## amorphous Ga-Zn oxide (Ga:Zn = 1:1), O atom (neighbours Zn at 1.95 Å (which has 4 O), Ga at 1.97 Å (4 O), Zn at 2.00 Å (4 O), Ga at 2.01 Å (4 O); 2.06 Å from the defect) at an O vacancy (charge +2; the missing O was bonded to 1 Ga and 2 Zn; nearest metals Ga at 1.8 Å, Zn at 2.1 Å, Zn at 2.2 Å, Ga at 3.2 Å and Zn at 3.5 Å)
LAK on r²SCAN geometries results
remark: such values missed their lab check; a learned potential made the glass
quadrupole coupling C_Q of ¹⁷O: 1.71 MHz
field-gradient asymmetry η: 0.44

## amorphous In-Ga-Zn-O (In:Ga:Zn = 1:3:2), O atom (bonded to 2 In and 1 Ga at 1.83 to 2.20 Å), non-defective cell, melt-quench realization 7
r2SCAN results
remark: such values missed their lab check; a learned potential made the glass
quadrupole coupling C_Q of ¹⁷O: 4.62 MHz
field-gradient asymmetry η: 0.73

## amorphous In-Ga-Zn oxide (In:Ga:Zn = 4:2:3), O atom (bonded to 2 In and 2 Zn; 3.29 Å from the defect) at interstitial H (charge +1; as a hydroxyl; nearest metals Zn at 2.4 Å, In at 2.4 Å, In at 2.7 Å, In at 2.8 Å and In at 3.0 Å)
r2SCAN results
remark: such values missed their lab check; a learned potential made the glass
quadrupole coupling C_Q of ¹⁷O: -1.82 MHz
field-gradient asymmetry η: 0.45

## amorphous In-Ga-Zn oxide (In:Ga:Zn = 1:1:2), O atom (bonded to 2 In and 2 Zn; 2.90 Å from the defect) at an O vacancy (charge 0; the missing O was bonded to 1 In, 1 Ga and 2 Zn; nearest metals Ga at 1.7 Å, Zn at 1.7 Å, In at 1.8 Å, Zn at 2.3 Å and In at 3.4 Å)
r2SCAN results
remark: such values missed their lab check; a learned potential made the glass
quadrupole coupling C_Q of ¹⁷O: -2.37 MHz
field-gradient asymmetry η: 0.87

## Ga₂O₃ in the amorphous state, O atom (bonded to 3 Ga; 1.56 Å from the defect) at an O vacancy holding two H (charge +2; as one H on metal and a hydroxyl; the missing O was bonded to 4 Ga; nearest metals Ga at 1.8 Å, Ga at 2.1 Å, Ga at 2.2 Å, Ga at 2.4 Å and Ga at 3.3 Å)
LAK on r²SCAN geometries results
remark: such values missed their lab check; a learned potential made the glass
quadrupole coupling C_Q of ¹⁷O: 4.20 MHz

## InGaZnO₄ (amorphous, low density, 4.75 g/cm³), O atom (bonded to 2 Ga and 1 Zn; 3.35 Å from the defect) at an O vacancy (charge +2; the missing O was bonded to 2 In and 2 Zn; nearest metals Zn at 1.9 Å, Zn at 2.3 Å, In at 2.3 Å, In at 3.0 Å and Zn at 3.3 Å)
LAK on r²SCAN geometries results
remark: such values missed their lab check; a learned potential made the glass; the structure isn't a minimum in HSE06; includes a lasting rearrangement of the glass
quadrupole coupling C_Q of ¹⁷O: 3.65 MHz

## amorphous In-Zn oxide (In:Zn = 1:3), O atom (bonded to 1 In and 3 Zn; 3.24 Å from the defect) at an O vacancy (charge 0; the missing O was bonded to 1 In and 3 Zn; nearest metals Zn at 1.8 Å, Zn at 1.8 Å, Zn at 1.8 Å, In at 2.2 Å and Zn at 3.1 Å)
HSE06 on r²SCAN geometries results
remark: such values missed their lab check; a learned potential made the glass; includes a lasting rearrangement of the glass
quadrupole coupling C_Q of ¹⁷O: 1.76 MHz

## amorphous Ga-Zn-O with Ga:Zn = 1:2, O atom (bonded to 2 Ga and 1 Zn; 3.09 Å from the defect) at an O vacancy holding one H (charge -1; as H on metal; the missing O was bonded to 2 Ga and 1 Zn; nearest metals Zn at 1.6 Å, Ga at 1.8 Å, Zn at 3.0 Å, Ga at 3.2 Å and Zn at 3.3 Å)
r2SCAN results
remark: such values missed their lab check; a learned potential made the glass; metals trap two of the electrons, and in HSE06 such forms are almost never as stable as charge +1
quadrupole coupling C_Q of ¹⁷O: 4.28 MHz
field-gradient asymmetry η: 0.43

## amorphous In-Zn-O with In:Zn = 1:1, O atom (bonded to 3 In and 1 Zn; 2.72 Å from the defect) at interstitial H (charge +1; as a hydroxyl; nearest metals In at 2.3 Å, Zn at 2.5 Å, In at 2.6 Å, In at 2.6 Å and In at 2.9 Å)
HSE06 on r²SCAN geometries results
remark: such values missed their lab check; a learned potential made the glass
quadrupole coupling C_Q of ¹⁷O: 1.59 MHz

## amorphous In-Ga-O with In:Ga = 3:1, O atom (bonded to 2 In and 1 Ga at 1.85 to 2.22 Å), non-defective cell, melt-quench realization 2
r2SCAN results
remark: such values missed their lab check; a learned potential made the glass
quadrupole coupling C_Q of ¹⁷O: -4.70 MHz
field-gradient asymmetry η: 0.47

## amorphous In-Ga-Zn-O (In:Ga:Zn = 3:2:1), O atom (bonded to 1 In, 1 Ga and 1 Zn; 3.26 Å from the defect) at interstitial H (charge +1; as a hydroxyl; nearest metals Ga at 2.4 Å, Zn at 2.5 Å, Ga at 3.1 Å, In at 3.2 Å and Zn at 3.7 Å)
r2SCAN results
remark: such values missed their lab check; a learned potential made the glass
quadrupole coupling C_Q of ¹⁷O: 5.21 MHz
field-gradient asymmetry η: 0.28

## amorphous In-Ga-O with In:Ga = 1:5, O atom (bonded to 2 In and 2 Ga at 1.87 to 2.57 Å), non-defective cell, melt-quench realization 2
r²SCAN with semicore states results
remark: such values missed their lab check; a learned potential made the glass
quadrupole coupling C_Q of ¹⁷O: 3.39 MHz